First-principles data

Compound, Symmetry, Case, Functional, Result, observed
AuO2, "Cmcm, no. 63", -, rev-vdW-DF2, electronic density of states near the Fermi level (within about 0.2 eV) 0.783 states/eV per atom, -
Cu2NiIn, "F-43m, no. 216", -, DFT (r2SCAN), electronic density of states near the Fermi level (within about 0.2 eV) 0.402 states/eV per atom; average vF 8.587 10⁵ m/s, -
TiSi, "Cmmm, no. 65", "+1.6% equibiaxial strain in (010), other strain components zero", DFT (PBE), electronic density of states near the Fermi level (within about 0.2 eV) 0.566 states/eV per atom; E(ε) − E(0) 7.462 meV/atom; mean biaxial stress (tension positive) 4.994 GPa, -
K2MoCl6, "Fm-3m, no. 225", -, revPBE, electronic density of states near the Fermi level (within about 0.2 eV) 0.574 states/eV per atom; spin polarisation in the vicinity of the Fermi level 100 %; largest local spin magnetic moment μ_spin 1.462 Bohr magnetons, -
δ-WN, "P-6m2, no. 187", -, DFT (PBEsol), electronic density of states near the Fermi level (within about 0.2 eV) 0.493 states/eV per atom; average vF 7.270 10⁵ m/s; modulus of rigidity (Hill average) 182.6 GPa; VRH-averaged elastic modulus E 476.3 GPa; stiffness matrix element C11 689.0 GPa; stiffness matrix element C12 203.3 GPa, WN (phase not stated): Young's modulus = 390 GPa (single crystal)
MoReSe4, "P-6m2, no. 187", at a pressure of 1.5 GPa, DFT (LDA), electronic density of states near the Fermi level (within about 0.2 eV) 0.534 states/eV per atom, -
TaC, P-62m, on the lattice of TaN, DFT (r2SCAN), electronic density of states near the Fermi level (within about 0.2 eV) 0.596 states/eV per atom, -
TiNbRu2, "P4/mmm, no. 123", under biaxial strain of +1% in the (001) plane, DFT (PBEsol), electronic density of states near the Fermi level (within about 0.2 eV) 0.909 states/eV per atom; average vF 3.438 10⁵ m/s; E(ε) − E(0) 2.003 meV/atom; mean biaxial stress (tension positive) 2.702 GPa, -
SbBP2, "P3m1, no. 156", -, DFT (LDA), electronic density of states near the Fermi level (within about 0.2 eV) 0.244 states/eV per atom; average vF 11.88 10⁵ m/s, -
Hf2TiNiSi4, "Pm, no. 6", shear strain of +5.4% between the [100] and [010] directions, DFT (r2SCAN), electronic density of states near the Fermi level (within about 0.2 eV) 0.519 states/eV per atom; E(ε) − E(0) 12.51 meV/atom; shearing stress 4.719 GPa, -
NbMoS3Se, "P3m1, no. 156", -, rev-vdW-DF2, electronic density of states near the Fermi level (within about 0.2 eV) 0.466 states/eV per atom, -
B2 CoFe, -, -, DFT (PBE), electronic density of states near the Fermi level (within about 0.2 eV) 0.685 states/eV per atom; average vF 4.007 10⁵ m/s; spin polarisation in the vicinity of the Fermi level -55.01 %; largest local spin magnetic moment μ_spin 2.794 Bohr magnetons, "ordered moment = 2.8 μB (for Fe, ordered alloy, approximate, neutron diffraction and magnetization)"
PtCoB2, "I-4m2, no. 119", -, AM05, electronic density of states near the Fermi level (within about 0.2 eV) 0.272 states/eV per atom, -
PdTe2, P-3m1, +1% biaxial strain in the (0001) plane, DFT (PBE), electronic density of states near the Fermi level (within about 0.2 eV) 0.504 states/eV per atom; E(ε) − E(0) 1.527 meV/atom; mean biaxial stress (tension positive) 1.081 GPa, -
Ni2Ge, "P63/mmc, no. 194", at a pressure of 6 GPa, LAK, electronic density of states near the Fermi level (within about 0.2 eV) 0.555 states/eV per atom, -
Pt2Mo-type VNi2, -, [010] axis strained uniaxially by -2%, optB88-vdW, electronic density of states near the Fermi level (within about 0.2 eV) 0.861 states/eV per atom; average vF 3.424 10⁵ m/s, -